Calculated properties

When the gas-phase reaction SiCl3(NH2) → SiCl3 + NH2 is calculated with a collision-limit estimate on PBE0-D3(BJ) (remark: not checked against measurements), the log₁₀ of the upper-bound high-pressure-limit rate coefficient in s⁻¹ at 200 °C is -30.3, the log₁₀ of the upper-bound high-pressure-limit rate coefficient in s⁻¹ at 300 °C is -21.9 and the log₁₀ of the upper-bound high-pressure-limit rate coefficient in s⁻¹ at 400 °C is -16.0. We ran a collision-limit estimate on CCSD(T)//PBE0-D3(BJ) on the gas-phase reaction TaCl3(NH2)2 → TaCl2(NH2)2 + Cl (remark: not checked against measurements) and found that its log₁₀ of the upper-bound high-pressure-limit rate coefficient in s⁻¹ at 200 °C is -25.5, its log₁₀ of the upper-bound high-pressure-limit rate coefficient in s⁻¹ at 300 °C is -18.0 and its log₁₀ of the upper-bound high-pressure-limit rate coefficient in s⁻¹ at 400 °C is -12.8. When the gas-phase reaction MoCl5(OMe2) → MoCl5 + Me2O is calculated with a collision-limit estimate on CCSD(T)//PBE0-D3(BJ) (remark: not checked against measurements), the log₁₀ of the upper-bound high-pressure-limit rate coefficient in s⁻¹ at 200 °C is 10.4, the log₁₀ of the upper-bound high-pressure-limit rate coefficient in s⁻¹ at 300 °C is 11.7 and the log₁₀ of the upper-bound high-pressure-limit rate coefficient in s⁻¹ at 400 °C is 12.5. When the gas-phase reaction GeMe3(acac) → GeMe2(acac) + Me (acac: acetylacetonato) is calculated with a collision-limit estimate on ωB97M-V//PBE0-D3(BJ) (remark: not checked against measurements), the log₁₀ of the upper-bound high-pressure-limit rate coefficient in s⁻¹ at 200 °C is -9.8, the log₁₀ of the upper-bound high-pressure-limit rate coefficient in s⁻¹ at 300 °C is -5.0 and the log₁₀ of the upper-bound high-pressure-limit rate coefficient in s⁻¹ at 400 °C is -1.6. When the gas-phase reaction BMe2(dmae) → BMe2 + dmae (dmae: 2-dimethylaminoethoxo) is calculated with a collision-limit estimate on ωB97M(2)//PBE0-D3(BJ) (remark: not checked against measurements), the log₁₀ of the upper-bound high-pressure-limit rate coefficient in s⁻¹ at 200 °C is -43.1, the log₁₀ of the upper-bound high-pressure-limit rate coefficient in s⁻¹ at 300 °C is -31.8 and the log₁₀ of the upper-bound high-pressure-limit rate coefficient in s⁻¹ at 400 °C is -23.9. We ran a collision-limit estimate on ωB97M-V//PBE0-D3(BJ) on the gas-phase reaction ZnMe(NCO) → ZnMe + NCO (remark: not checked against measurements) and found that its log₁₀ of the upper-bound high-pressure-limit rate coefficient in s⁻¹ at 200 °C is -31.4, its log₁₀ of the upper-bound high-pressure-limit rate coefficient in s⁻¹ at 300 °C is -22.8 and its log₁₀ of the upper-bound high-pressure-limit rate coefficient in s⁻¹ at 400 °C is -16.8. We ran a collision-limit estimate on r²SCAN-D4//PBE0-D3(BJ) on the gas-phase reaction VCl3(NH2) → VCl3 + NH2 (remark: not checked against measurements) and found that its log₁₀ of the upper-bound high-pressure-limit rate coefficient in s⁻¹ at 200 °C is -15.8, its log₁₀ of the upper-bound high-pressure-limit rate coefficient in s⁻¹ at 300 °C is -9.9 and its log₁₀ of the upper-bound high-pressure-limit rate coefficient in s⁻¹ at 400 °C is -5.9. When the gas-phase reaction Co(nacnac)2 → Co(nacnac) + nacnac (nacnac: N,N'-dimethyl-2,4-pentanediiminato) is calculated with a collision-limit estimate on PBE0-D3(BJ) (remark: not checked against measurements), the log₁₀ of the upper-bound high-pressure-limit rate coefficient in s⁻¹ at 200 °C is -25.9, the log₁₀ of the upper-bound high-pressure-limit rate coefficient in s⁻¹ at 300 °C is -17.6 and the log₁₀ of the upper-bound high-pressure-limit rate coefficient in s⁻¹ at 400 °C is -11.8. When the gas-phase reaction [InBr3]2 → 2 InBr3 is calculated with a collision-limit estimate on PBE0-D3(BJ) (remark: not checked against measurements), the log₁₀ of the upper-bound high-pressure-limit rate coefficient in s⁻¹ at 200 °C is 6.3, the log₁₀ of the upper-bound high-pressure-limit rate coefficient in s⁻¹ at 300 °C is 8.5 and the log₁₀ of the upper-bound high-pressure-limit rate coefficient in s⁻¹ at 400 °C is 10.0. When the gas-phase reaction Fe(triaz)3 → Fe(triaz)2 + triaz (triaz: 1,3-diisopropyltriazenido) is calculated with a collision-limit estimate on PBE0-D3(BJ) (remark: not checked against measurements; the functionals disagree widely; a ground state's spin is unsure; at the collision or kT/h limit), the log₁₀ of the upper-bound high-pressure-limit rate coefficient in s⁻¹ at 400 °C is 13.1. When the gas-phase reaction Si(NMe2)3(OSiMe3) → Si(NMe2)3 + OSiMe3 is calculated with a collision-limit estimate on ωB97M-V//PBE0-D3(BJ) (remark: not checked against measurements), the log₁₀ of the upper-bound high-pressure-limit rate coefficient in s⁻¹ at 200 °C is -44.6, the log₁₀ of the upper-bound high-pressure-limit rate coefficient in s⁻¹ at 300 °C is -33.1 and the log₁₀ of the upper-bound high-pressure-limit rate coefficient in s⁻¹ at 400 °C is -25.1. We ran a collision-limit estimate on r²SCAN-D4//PBE0-D3(BJ) on the gas-phase reaction Te(iPr)2 → Te(iPr) + iPr (remark: not checked against measurements) and found that its log₁₀ of the upper-bound high-pressure-limit rate coefficient in s⁻¹ at 200 °C is 0.4, its log₁₀ of the upper-bound high-pressure-limit rate coefficient in s⁻¹ at 300 °C is 3.9 and its log₁₀ of the upper-bound high-pressure-limit rate coefficient in s⁻¹ at 400 °C is 6.3. We ran a collision-limit estimate on CCSD(T)//PBE0-D3(BJ) on the gas-phase reaction TeH(NEt2) → TeH + NEt2 (remark: not checked against measurements; spin-orbit coupling is treated only roughly) and found that its log₁₀ of the upper-bound high-pressure-limit rate coefficient in s⁻¹ at 200 °C is -0.7, its log₁₀ of the upper-bound high-pressure-limit rate coefficient in s⁻¹ at 300 °C is 2.5 and its log₁₀ of the upper-bound high-pressure-limit rate coefficient in s⁻¹ at 400 °C is 4.7. We ran a collision-limit estimate on ωB97M-V//PBE0-D3(BJ) on the gas-phase reaction FeCl → Fe + Cl (remark: not checked against measurements; unsure, as CCSD(T) disagrees; spin-contaminated; a ground state's spin is unsure) and found that its log₁₀ of the upper-bound high-pressure-limit rate coefficient in s⁻¹ at 200 °C is -22.7, its log₁₀ of the upper-bound high-pressure-limit rate coefficient in s⁻¹ at 300 °C is -16.1 and its log₁₀ of the upper-bound high-pressure-limit rate coefficient in s⁻¹ at 400 °C is -11.5. When the gas-phase reaction InMe2(iBu) → InMe2 + iBu is calculated with a collision-limit estimate on r²SCAN-D4//PBE0-D3(BJ) (remark: not checked against measurements), the log₁₀ of the upper-bound high-pressure-limit rate coefficient in s⁻¹ at 200 °C is -4.9, the log₁₀ of the upper-bound high-pressure-limit rate coefficient in s⁻¹ at 300 °C is -0.6 and the log₁₀ of the upper-bound high-pressure-limit rate coefficient in s⁻¹ at 400 °C is 2.5. We ran a collision-limit estimate on PBE0-D3(BJ) on the gas-phase reaction SbH2 → SbH + H (remark: not checked against measurements) and found that its log₁₀ of the upper-bound high-pressure-limit rate coefficient in s⁻¹ at 200 °C is -12.6, its log₁₀ of the upper-bound high-pressure-limit rate coefficient in s⁻¹ at 300 °C is -7.7 and its log₁₀ of the upper-bound high-pressure-limit rate coefficient in s⁻¹ at 400 °C is -4.2. When the gas-phase reaction Ta(O)Et3 → Ta(O)Et2 + Et is calculated with a collision-limit estimate on ωB97M(2)//PBE0-D3(BJ) (remark: not checked against measurements), the log₁₀ of the upper-bound high-pressure-limit rate coefficient in s⁻¹ at 200 °C is -15.3, the log₁₀ of the upper-bound high-pressure-limit rate coefficient in s⁻¹ at 300 °C is -9.3 and the log₁₀ of the upper-bound high-pressure-limit rate coefficient in s⁻¹ at 400 °C is -5.0. We ran a collision-limit estimate on PBE0-D3(BJ) on the gas-phase reaction TeEt2 → TeEt + Et (remark: not checked against measurements) and found that its log₁₀ of the upper-bound high-pressure-limit rate coefficient in s⁻¹ at 200 °C is -3.3, its log₁₀ of the upper-bound high-pressure-limit rate coefficient in s⁻¹ at 300 °C is 0.8 and its log₁₀ of the upper-bound high-pressure-limit rate coefficient in s⁻¹ at 400 °C is 3.6. When the gas-phase reaction WOCl4(NH2Me) → WOCl4 + MeNH2 is calculated with a collision-limit estimate on ωB97M(2)//PBE0-D3(BJ) (remark: not checked against measurements), the log₁₀ of the upper-bound high-pressure-limit rate coefficient in s⁻¹ at 200 °C is 5.8, the log₁₀ of the upper-bound high-pressure-limit rate coefficient in s⁻¹ at 300 °C is 7.9 and the log₁₀ of the upper-bound high-pressure-limit rate coefficient in s⁻¹ at 400 °C is 9.4. We ran a collision-limit estimate on PBE0-D3(BJ) on the gas-phase reaction [AlH3]2 → 2 AlH3 (remark: not checked against measurements) and found that its log₁₀ of the upper-bound high-pressure-limit rate coefficient in s⁻¹ at 200 °C is -0.2, its log₁₀ of the upper-bound high-pressure-limit rate coefficient in s⁻¹ at 300 °C is 2.7 and its log₁₀ of the upper-bound high-pressure-limit rate coefficient in s⁻¹ at 400 °C is 4.8. We ran a collision-limit estimate on ωB97M-V//PBE0-D3(BJ) on the gas-phase reaction Ir(EtCp)(C2H4)2 → Ir(EtCp)(C2H4) + C2H4 (remark: not checked against measurements) and found that its log₁₀ of the upper-bound high-pressure-limit rate coefficient in s⁻¹ at 200 °C is -3.0, its log₁₀ of the upper-bound high-pressure-limit rate coefficient in s⁻¹ at 300 °C is 0.8 and its log₁₀ of the upper-bound high-pressure-limit rate coefficient in s⁻¹ at 400 °C is 3.4. We ran a collision-limit estimate on PBE0-D3(BJ) on the gas-phase reaction SiMe2F2 → SiMe2F + F (remark: not checked against measurements) and found that its log₁₀ of the upper-bound high-pressure-limit rate coefficient in s⁻¹ at 200 °C is -54.3, its log₁₀ of the upper-bound high-pressure-limit rate coefficient in s⁻¹ at 300 °C is -41.8 and its log₁₀ of the upper-bound high-pressure-limit rate coefficient in s⁻¹ at 400 °C is -32.9. When the gas-phase reaction SnMe3Et → SnMe3 + Et is calculated with a collision-limit estimate on PBE0-D3(BJ) (remark: not checked against measurements), the log₁₀ of the upper-bound high-pressure-limit rate coefficient in s⁻¹ at 200 °C is -9.6, the log₁₀ of the upper-bound high-pressure-limit rate coefficient in s⁻¹ at 300 °C is -4.5 and the log₁₀ of the upper-bound high-pressure-limit rate coefficient in s⁻¹ at 400 °C is -1.0. When the gas-phase reaction LuI3 → LuI2 + I is calculated with a collision-limit estimate on PBE0-D3(BJ) (remark: not checked against measurements), the log₁₀ of the upper-bound high-pressure-limit rate coefficient in s⁻¹ at 200 °C is -23.0, the log₁₀ of the upper-bound high-pressure-limit rate coefficient in s⁻¹ at 300 °C is -16.0 and the log₁₀ of the upper-bound high-pressure-limit rate coefficient in s⁻¹ at 400 °C is -11.1.